Q: What does r2SCAN with independent particles and HSE06's gap, where absorption reaches 1 per μm give for wolframite-type MgMoO<sub>4</sub> [P2/c, #13]?
A: The photon energy at which absorption reaches 1 per μm is 3.96 eV.